Calculations on a Si–Si defect pair (Si_Ge–Si_Ge) in alpha-quartz germanium oxide (charge 0, C1 symmetry, local vibrational mode: the 2nd highest of 16) with r2SCAN yield a fraction of the mode's kinetic energy on an O atom 1.63 Å from the defect's Si (largest fraction among 4 such atoms) of 0.19, a kinetic energy distribution (KED) fraction for the more strongly contributing of 2 O atoms located 1.62 Å from the defect Si of 0.17, a mode kinetic energy fraction on O at 1.62 Å from the defect Si atom (lower value of 2 such neighbors) of 0.15, a mode kinetic energy fraction on O at 1.63 Å from the defect Si atom (2nd highest value among 4 such neighbors) of 0.11, a fraction of the mode's kinetic energy on an O atom 1.63 Å from the defect's Si (3rd largest fraction among 4 such atoms) of 0.11 and a fraction of the mode's kinetic energy on one O atom 1.63 Å from the defect Si (4th largest among 4 such O atoms) of 0.10. With r²SCAN+rVV10, we obtain for the etch step (*N)SiF3 + HF(g) + HF(g) → *NH + HF(g) + SiF4(g) (HF breaking the last Si-N back bond, with a second HF as the proton's relay; once the site has reacted with 2 HF) on a-Si3N4 (4.3 F nm⁻², 4.3 NH nm⁻²) (at the Si that starts bonded to F at 1.57, F at 1.57, F at 1.58 and N at 1.68 Å, whose 1.68 Å bond breaks, 1.16 nm² cell) (remark: a proton is already shared or passed in the adsorbed state; one patch of a glass that a learned potential made; one site of one small amorphous model; the reference surface relaxed to a lower form; the surface is metastable, as it has a lower form) a change in zero-point energy from the adsorbed reactant to the transition state of -0.08 eV and a zero-point energy correction to the co-adsorption energy of the two reactant molecules of 0.17 eV. Calculations on a surface Al atom (bonded to 3 O, and to N of the adsorbate; 0.2 Å below the adsorbate-free surface's top heavy atom) beside intact adsorbed NH3 on bare amorphous Al2O3 (coverage 0.90 per nm²) with PBEsol ΔSCF on r²SCAN+rVV10 geometries (remark: one small patch, and a learned potential made the glass) yield a ΔEB(Al 2p3/2) relative to the substrate line of -0.54 eV. Calculations on Li at an interstitial site in molybdenum mononitride (Pnma) with PBEsol on r²SCAN geometries (remark: not checked against measurements; the perfect host can distort, which makes this less sure) yield a Li defect formation energy (reference: elemental bulk Li) of 2.65 eV. Calculations on an O atom (bonded to 1 Ga and 3 Zn; 2.82 Å from the defect) at an O vacancy with one H 2.6 Å away (charge -1; as H on metal; the missing O was bonded to 1 Ga and 2 Zn; the metals nearest to the vacant site are Zn at 1.4 Å, Zn at 1.5 Å, Zn at 1.8 Å, Ga at 2.5 Å and Zn at 2.9 Å) in gallium zinc oxide (amorphous, 1 Ga per 5 Zn) with LAK on r²SCAN geometries (remark: such values missed their lab check; a learned potential made the glass; it may ionize in a larger cell; metals trap two of the electrons, and in HSE06 such forms are almost never as stable as charge +1) yield a NQCC C_Q for ¹⁷O of -2.22 MHz. Calculations on the splitting of surface-bound MoOCl4 into adsorbed MoOCl3 and one chlorine adatom on the silicon-terminated (110) face of Mo3Si precovered with 14.8 oxygen atoms per square nanometer (1.35 nm² cell) with optB88-vdW//rev-vdW-DF2 (remark: the same calculation in rev-vdW-DF2 missed its lab check on clean surfaces' barriers; the surface itself rearranges; an adsorbed state may be short-lived; only a state on top of the layer, and a chemisorbed one may have been missed; it may split as it lands; the layer has a lower arrangement that the search missed; the layer rearranges into a higher form than its reference, and a lower one may exist) yield a reaction barrier measured from the adsorbed reactant of 0.51 eV. Calculations on an O atom (bonded to 4 Zn; 3.64 Å from the defect) at an O vacancy holding one H (charge +1; as H on metal; the missing O was bonded to 4 Zn; nearest metals Zn at 1.7 Å, Zn at 1.9 Å, Zn at 2.1 Å, Zn at 2.4 Å and Zn at 3.4 Å) in gallium zinc oxide (amorphous, 1 Ga per 2 Zn) with r2SCAN (remark: not checked against measurements; a learned potential made the glass; without the cell's charged background, about 0.2 eV higher per unit of positive charge; with the core hole its sign may differ) yield an initial-state O 1s core-level shift (CLS) from the mean O binding energy in the defect-free film of 0.70 eV and a defect-induced initial-state shift in the O 1s binding energy of the same atom of 0.18 eV. Calculations on the nitrogen-vacancy–fluorine complex near the interface of Si3N4-capped polar GaN (1.2 Å into the amorphous Si3N4 from interface 1, the Ga face, (0001), of GaN against Si3N4) with HISS (remark: one site in one model; a metastable level in HSE06; the same calculation in HSE06 missed its lab check) yield an E(+2/+1) − EV, with EV of GaN of 2.92 eV and an E(+1/0) − EV, with EV of GaN of 2.59 eV. Calculations on the elementary step AlH(CH3)2* → Al(CH3)2* + H* on NiAl(110) (Al/Ni termination) precovered with 3.0 ethylcyclopentadienyl (EtCp) per nm² (1.64 nm² cell) with rev-vdW-DF2 (remark: this method missed its lab check on clean surfaces' barriers; the layer rearranges into a higher form than its reference, and a lower one may exist; the clean surface's cell may differ in width) yield a ΔEa,app (covered − clean), with gas-phase reference states of 0.63 eV. Calculations on the reaction O-SiH3* + AcOH → O-SiH2(OAc)* + H2 (co-reactant's ligand exchange; following O-H* + SiH3(NiPr2) → O-SiH3* + HNiPr2; the grafted Si is bonded to one O of the surface) on α-cristobalite SiO2(101) with 4.9 single silanols per nm² (1.63 nm² cell) with transition-state theory on HSE06-D3(BJ)//r²SCAN+rVV10 with a ωB97M-V cluster correction (remark: r2SCAN+rVV10 missed its lab check on barriers) yield a decadic logarithm of the rate of passage over the barrier (s⁻¹ per empty site) starting from gas at 1 Torr and 100 °C of -6.4, a decadic logarithm of the rate of passage over the barrier (s⁻¹ per empty site) starting from gas at 1 Torr and 200 °C of -5.2, a decadic logarithm of the rate of passage over the barrier (s⁻¹ per empty site) starting from gas at 1 Torr and 300 °C of -4.4, a decadic logarithm of the rate of passage over the barrier (s⁻¹ per empty site) starting from gas at 1 Torr and 400 °C of -3.8, a log10 k for the surface reaction of the adsorbed reactant (k in s⁻¹, 100 °C) of -5.1 and a log10 k for the surface reaction of the adsorbed reactant (k in s⁻¹, 200 °C) of -1.7. With r2SCAN, we obtain for Sc on Al's site next to interstitial H in wurtzite AlN (P63mc) (net spin 0 μB at charge +1 and 1 μB at charge 0, in a metastable form at charge 0) (remark: one charge is never the lowest (negative U); such values missed their lab check) a PL FWHM (0 K, hole capture, initial charge 0) of 0.63 eV. Calculations on Ag at the Si position in 3C-carborundum (F-43m) (net spin 3 μB at charge 0 and 2 μB at charge -1) with HISS (remark: the spin is unsure; such values missed their lab check) yield an emission linewidth at 0 K for electron capture by the 0 charge state of 0.34 eV and a PL FWHM (0 K, hole capture, initial charge -1) of 0.34 eV. With r²SCAN + Landauer transport, we obtain for Mn on the Si sublattice at the (131) twin in C54 TiSi2 (2.74 solute atoms per nm², with a the shortest axis and c the longest) (remark: this method missed its lab check on pure metals' clean boundaries; what a magnetic solute adds depends strongly on the functional; may not be converged) a specific resistance, ↑ spin channel only of 4.07 fΩ m² and a specific resistance, ↓ spin channel only of 4.14 fΩ m². With PBEsol, we obtain for random substitution of tantalum by copper in tantalum metal (Im-3m) (12.0 per 100 lattice sites) an RMS atomic displacement from lattice sites of 0.08 Å and a largest principal strain against the perfect crystal at equal volume, in any cell, uncertain by up to 2 points of 0.8 %. With binary-encounter-Bethe (BEB) theory on G0W0 levels//ωB97X-D3(BJ), we obtain for gaseous ReF4 (name: rhenium tetrafluoride) (remark: not checked against measurements) a total electron impact ionisation cross-section at 12 eV of 0.0486 Å², a total electron impact ionisation cross-section at 15 eV of 0.310 Å², a total electron impact ionisation cross-section at 20 eV of 1.74 Å², a total electron impact ionisation cross-section at 30 eV of 4.61 Å², a total electron impact ionisation cross-section at 50 eV of 7.55 Å² and a total electron impact ionisation cross-section at 70 eV of 8.78 Å². Calculations on SiH3Cl* → SiH2Cl* + H* on Si-terminated IrSi(011) (b < a < c) with 8.9 Cl nm⁻² preadsorbed (1.57 nm² cell) with r²SCAN+rVV10//rev-vdW-DF2 (remark: not checked against measurements; the layer rearranges into a higher form than its reference, and a lower one may exist) yield a reaction energy at infinite separation of the adsorbed species of -1.36 eV. With ωB97M-V/C-PCM//B3LYP-D4, we obtain for hydrolytic cleavage of the zirconium–oxygen bond of the ZrO2 model compound Zr(OH)3-OZr(OH)3 by H2O in an aqueous medium (1 further explicit water, in pure water, hydrolysis) (remark: this method missed its lab check; the metal has fewer neighbors than in many solids, so may react far more easily than its film; the metal may hold too few waters; ωB97M-V's barriers on metals are below measured ones; forms with a further bridge, which can be much lower, were left out) a ΔG‡ at 25 °C (maximum rise in G from the reactants or any prior minimum) of 54.6 kJ mol⁻¹ and a log10 of the Eyring rate constant per bond (s⁻¹) in pure water at 25 °C of 3.2. Calculations on Ru(Me-amd)(CO) adsorbed on Al/Ru-terminated RuAl(110) (Me-amd: N,N'-dimethylacetamidinate) with RPBE//rev-vdW-DF2 (remark: the same calculation in rev-vdW-DF2 missed its lab check) yield an E_form (ref. Ru(s), CH4(g), NH3(g), H2O(g), H2(g)) of 7.41 eV. Calculations on Cr on C's site in Si2CN4 (Aea2) with HSE06 yield a shortest Cr–N bond length, q = +2 of 1.58 Å, a Δr(Cr) from the lattice site, q = +2 of 1.15 Å, a shortest Cr–N bond length, q = +1 of 1.60 Å, a Δr(Cr) from the lattice site, q = +1 of 1.03 Å, a shortest Cr–N bond length, q = 0 of 1.64 Å and a Δr(Cr) from the lattice site, q = 0 of 0.95 Å. With PBEsol, we obtain for W on the Sc site at the coincidence interface between Al3Sc(111) and N-terminated TiN(111) (one solute atom per 0.87 nm², matched at 1:4 surface cells, rotated by 0°, TiN strained by -3.4% and -3.4%) (remark: not checked against measurements; an idealized interface, with no sites tried inside the TiN) a lowest segregation energy, referenced to a substitutional site in bulk Al3Sc (negative values favour segregation) of -0.35 eV. Calculations on an isolated [110] wire in vacuum, 0.42 nm in diameter, of tantalum monocarbide (Fm-3m) (4 atoms per repeat, as Ta2C2, 300 K, current along the wire) with r2SCAN (remark: not checked against measurements; magnetic here, unlike the bulk, perhaps spuriously; gapped, so only thermal carriers conduct and the value is very unsure) yield a conductance in the ballistic limit of 0.0247 G₀, a ballistic electrical conductance divided by cross-section area of 0.0136 ×10¹⁵ S/m², a (G_bal/A)/(G_bal/A)_bulk of 0.0126 and a σ/σ_bulk in the constant relaxation time approximation with τ = τ_bulk of 0.0028. With RPBE on rescaled r²SCAN geometries, we obtain for C at a vacancy trap on the Mo sublattice of molybdenum monophosphide (P-6m2) (C next to 3 P and 1 Mo, including the vacancy's formation, C taken from diamond, removed Mo referred to the pure element) (remark: not checked against measurements) an E_sol (no ZPE) of 4.19 eV. Calculations on an O atom (bonded to 3 In and 1 Zn; 3.45 Å from the defect) at an O vacancy holding one H (charge +1; as H on metal; the missing O was bonded to 1 In, 1 Ga and 1 Zn; nearest metals Zn at 1.8 Å, In at 2.0 Å, Ga at 2.5 Å, Ga at 3.3 Å and In at 3.7 Å) in a-InGaZnO4 (cooling rate 3 K/ps) with r2SCAN (remark: not checked against measurements; a learned potential made the glass; without the cell's charged background, about 0.2 eV higher per unit of positive charge; with the core hole its sign may differ) yield an initial-state O 1s core-level shift (CLS) from the mean O binding energy in the defect-free film of -0.10 eV and a defect-induced initial-state shift in the O 1s binding energy of the same atom of -0.12 eV. Calculations on Al substituting for Mo at the coincidence interface of tetragonal MoSi2(110) with β-Si3N4(0001) (one solute atom per 0.53 nm², matched at 3:1 surface cells, rotated by 29.9°, Si3N4 strained by 3.1% and 2.8%) with RPBE (remark: not checked against measurements; an idealized interface, with no sites tried inside the Si3N4) yield a lowest segregation energy, referenced to a substitutional site in bulk MoSi2 (negative values favour segregation) of -2.90 eV.